electron-induced fragmentation of gas-phase NiS into S⁺, a neutral nickel atom and 2 outgoing electrons | PBE0-D3(BJ)//ωB97X-D3(BJ) (remark: not checked against measurements) | thermochemical threshold energy at 0 K: 13.75 eV
the gas-phase dissociative ionization e⁻ + FeCl2(CO) → FeCl(CO)⁺ + Cl + 2 e⁻ | CCSD(T)//ωB97X-D3(BJ) (remark: not checked against measurements) | thermochemical threshold energy at 0 K: 11.74 eV
e + LuI → Lu+ + I- + e (ion-pair production, gas phase) | ωB97M-V//ωB97X-D3(BJ) (remark: not checked against measurements) | thermochemical threshold energy at 0 K: 6.28 eV
the gas-phase dissociative electron attachment e⁻ + InMe2(OH) → InMe(OH) + CH3⁻ | CCSD(T)//ωB97X-D3(BJ) (remark: not checked against measurements) | thermochemical threshold energy at 0 K: 2.59 eV
gas-phase dissociative ionization e⁻ + [AlMe2Cl]2 → AlMe2Cl⁺ + AlMe2Cl + 2 e⁻ | PBE0-D3(BJ)//ωB97X-D3(BJ) (remark: not checked against measurements) | thermochemical threshold energy at 0 K: 10.70 eV
dissociative attachment of a free electron to an isolated NI molecule producing N and I⁻ | PBE0-D3(BJ)//ωB97X-D3(BJ) (remark: not checked against measurements) | thermochemical threshold energy at 0 K: -1.14 eV
the gas-phase dissociative electron attachment e⁻ + ZrCpBr2 → ZrCpBr⁻ + Br | B2GP-PLYP-D3(BJ)//ωB97X-D3(BJ) (remark: not checked against measurements; a ground state's spin is unsure) | thermochemical threshold energy at 0 K: 3.77 eV
the gas-phase dissociative electron attachment e⁻ + SnH3(NH2) → SnH3 + NH2⁻ | r2SCAN-D4//ωB97X-D3(BJ) (remark: not checked against measurements) | thermochemical threshold energy at 0 K: 2.37 eV
gas-phase dissociative electron attachment e⁻ + RuCp(dmpd) → Ru(dmpd) + Cp⁻, dmpd: 2,4-dimethylpentadienyl | PBE0-D3(BJ)//ωB97X-D3(BJ) (remark: not checked against measurements) | thermochemical threshold energy at 0 K: 3.52 eV
loss of O⁻ from NbOBr2 on gas-phase electron attachment to leave neutral NbBr2 | B2GP-PLYP-D3(BJ)//ωB97X-D3(BJ) (remark: not checked against measurements) | thermochemical threshold energy at 0 K: 6.17 eV
gas-phase dissociative ionization e⁻ + IrH(chd) → Ir(chd) + H⁺ + 2 e⁻, chd: 1,3-cyclohexadiene | PBE0-D3(BJ)//ωB97X-D3(BJ) (remark: not checked against measurements) | thermochemical threshold energy at 0 K: 17.34 eV
the gas-phase dissociative ionization e⁻ + MoMeF4 → MoMeF3⁺ + F + 2 e⁻ | r2SCAN-D4//ωB97X-D3(BJ) (remark: not checked against measurements) | thermochemical threshold energy at 0 K: 12.90 eV
electron-impact cracking of MoF5Cl gas to MoF4Cl⁺ + F + 2e⁻ | B2GP-PLYP-D3(BJ)//ωB97X-D3(BJ) (remark: not checked against measurements) | thermochemical threshold energy at 0 K: 13.11 eV
the gas-phase dissociative electron attachment e⁻ + HfF2Cl → HfF2⁻ + Cl | CCSD(T)//ωB97X-D3(BJ) (remark: not checked against measurements) | thermochemical threshold energy at 0 K: 4.14 eV
dissociative ionization of gaseous Sn(OH)3 by electron impact to give Sn(OH)2 + OH⁺ + 2 e⁻ | CCSD(T)//ωB97X-D3(BJ) (remark: not checked against measurements) | thermochemical threshold energy at 0 K: 14.70 eV
the gas-phase dissociative electron attachment e⁻ + InH3(C2H4) → InH2(C2H4)⁻ + H | B2GP-PLYP-D3(BJ)//ωB97X-D3(BJ) (remark: not checked against measurements) | thermochemical threshold energy at 0 K: 1.90 eV
the gas-phase dissociative ionization e⁻ + CF3 → CF2⁺ + F + 2 e⁻ | CCSD(T)//ωB97X-D3(BJ) (remark: not checked against measurements) | thermochemical threshold energy at 0 K: 14.96 eV
dissociative attachment of an electron to an isolated CF3CHFCHF2 molecule to give atomic fluorine and the rearranged anion CF3CHFCHF⁻, parent molecule: 1,1,1,2,3,3-hexafluoropropane | CCSD(T)//ωB97X-D3(BJ) (remark: not checked against measurements) | thermochemical threshold energy at 0 K: 2.25 eV
gas-phase dissociative ionization e⁻ + CoCp(OH2) → Co(OH2) + Cp⁺ + 2 e⁻ | PBE0-D3(BJ)//ωB97X-D3(BJ) (remark: not checked against measurements) | thermochemical threshold energy at 0 K: 11.42 eV
the gas-phase dissociative ionization e⁻ + SiF3(NH2) → SiF3 + NH2⁺ + 2 e⁻ | r2SCAN-D4//ωB97X-D3(BJ) (remark: not checked against measurements) | thermochemical threshold energy at 0 K: 15.88 eV
loss of Cl⁻ from ScCl2(SH) on gas-phase electron attachment to leave neutral ScCl(SH) | r2SCAN-D4//ωB97X-D3(BJ) (remark: not checked against measurements) | thermochemical threshold energy at 0 K: 1.71 eV
the gas-phase dissociative ionization e⁻ + SeF4 → SeF3⁺ + F + 2 e⁻ | PBE0-D3(BJ)//ωB97X-D3(BJ) (remark: not checked against measurements) | thermochemical threshold energy at 0 K: 12.61 eV
gas-phase dissociative electron attachment e⁻ + tmeda → (CH3)2NCH2CH2 + NMe2⁻, parent molecule: tetramethylethylenediamine | r2SCAN-D4//ωB97X-D3(BJ) (remark: not checked against measurements) | thermochemical threshold energy at 0 K: 2.45 eV
gas-phase electron-impact dissociative ionization AlH2(OH) + e⁻ → H⁺ + AlH(OH) + 2e⁻ | ωB97M-V//ωB97X-D3(BJ) (remark: not checked against measurements) | thermochemical threshold energy at 0 K: 17.09 eV
gas-phase electron-impact dissociative ionization AlCl(NH2)2 + e⁻ → Cl⁺ + Al(NH2)2 + 2e⁻ | B2GP-PLYP-D3(BJ)//ωB97X-D3(BJ) (remark: not checked against measurements) | thermochemical threshold energy at 0 K: 18.08 eV
dissociative ionization of gaseous AlCl2(AsH3) by electron impact to give AlCl2 + AsH3⁺ + 2 e⁻ | r2SCAN-D4//ωB97X-D3(BJ) (remark: not checked against measurements) | thermochemical threshold energy at 0 K: 10.16 eV
gas-phase dissociative ionization e⁻ + AlCl(NMe2) → AlCl⁺ + NMe2 + 2 e⁻ | B2GP-PLYP-D3(BJ)//ωB97X-D3(BJ) (remark: not checked against measurements) | thermochemical threshold energy at 0 K: 11.09 eV
gas-phase dissociative ionization e⁻ + SiMe3(StBu) → SiMe2(StBu)⁺ + CH3 + 2 e⁻ | ωB97M-V//ωB97X-D3(BJ) (remark: not checked against measurements) | thermochemical threshold energy at 0 K: 9.63 eV
gas-phase dissociative ionization e⁻ + SiMe3(iPr) → SiMe3 + iPr⁺ + 2 e⁻ | CCSD(T)//ωB97X-D3(BJ) (remark: not checked against measurements) | thermochemical threshold energy at 0 K: 11.07 eV
ion-pair production in the gas phase (e + AlF2(NH2) → AlF(NH2)⁺ + F⁻ + e) | ωB97M-V//ωB97X-D3(BJ) (remark: not checked against measurements) | thermochemical threshold energy at 0 K: 10.95 eV
the gas-phase dissociative electron attachment e⁻ + BCl3(OMe2) → BCl2(OMe2)⁻ (as loosely held pieces) + Cl | ωB97M-V//ωB97X-D3(BJ) (remark: not checked against measurements) | thermochemical threshold energy at 0 K: 2.83 eV
ion-pair production in the gas phase (e + SiH2(PH3) → SiH(PH3)⁺ + H⁻ + e) | PBE0-D3(BJ)//ωB97X-D3(BJ) (remark: not checked against measurements) | thermochemical threshold energy at 0 K: 9.52 eV